formula & space group & case & theory & smallest vertical quasi-particle gap at the G₀W₀ level with an r²SCAN reference [eV] & E$_g$,dir − E$_g$ (G0W0 on r2SCAN) [eV] & observed \\
\hline
LiCu2VSe4 & P-42m & start: r²SCAN & G0W0 from r2SCAN & 1.69 & 0.17 & - \\
monoclinic BaPbV$_2$O$_7$ & P2$_1$/c & start: r²SCAN & G0W0 from r2SCAN & 5.09 & 0.01 & - \\
monoclinic SnSbSeSF & C2/m & start: r²SCAN & G0W0 from r2SCAN & 1.45 & 0.03 & - \\
BaTe2O6 & Cmcm & start: r²SCAN & G0W0 from r2SCAN & 4.51 & 0.41 & - \\
hexagonal GaGeAsSe & P6$_3$mc & start: r²SCAN & G0W0 from r2SCAN & 1.69 & 0.31 & - \\
chalcopyrite GaAlN$_2$ & - & start: r²SCAN & G0W0 from r2SCAN & 4.72 & 0.00 & - \\
NaSiC2 & F-43m & - & G0W0 from r2SCAN & 1.99 & 0.05 & - \\
trigonal YTiTaO$_6$ & P3 & start: r²SCAN & G0W0 from r2SCAN & 5.63 & 0.04 & - \\
rhombohedral CsKSb & R$\bar{3}$m & start: r²SCAN & G0W0 from r2SCAN & 1.22 & 0.06 & - \\
orthorhombic Rb$_2$CuNbTe$_4$ & Fddd & start: r²SCAN & G0W0 from r2SCAN & 1.79 & 0.34 & - \\
orthorhombic Cs$_2$TeSe$_2$ & Cmc2$_1$ & start: r²SCAN & G0W0 from r2SCAN & 2.14 & 0.02 & - \\
triclinic KYSnS$_4$ & P$\bar{1}$ & start: r²SCAN & G0W0 from r2SCAN & 3.38 & 0.18 & - \\
orthorhombic BeCN$_2$ & Cmc2$_1$ & start: r²SCAN & G0W0 from r2SCAN & 3.99 & 1.49 & - \\
hexagonal NaTaO$_2$ & P$\bar{6}$m2 & start: r²SCAN & G0W0 from r2SCAN & 2.26 & 0.05 & - \\
wurtzite GaN & P6$_3$mc & - & G0W0 from r2SCAN & 3.50 & 0.00 & band gap = 3.42 eV (direct) \\
Tl$_2$Mg$_2$(SO$_4$)$_3$ langbeinite & - & start: r²SCAN & G0W0 from r2SCAN & 8.04 & 0.07 & - \\